First-principles data

| compound | symmetry | case | theory | calculated bandgap [eV] |
|---|---|---|---|---|
| MgCdZnTe3 | #44 | (010) facet, 8.9 Å thick film | HSE06 | 2.63 |